Calculated properties

crystal	symmetry	theory	result
Co2Al	Cmmm	r²SCAN	states at the Fermi level per eV per atom of its element (Co 3d) 0.32; states at the Fermi level per eV per atom of its element (Al 3p) 0.17
Fe4 Zn1	I4/m	r²SCAN	states at the Fermi level per eV per atom of its element (Fe 3d) 0.56; states at the Fermi level per eV per atom of its element (Zn 3d) 0.019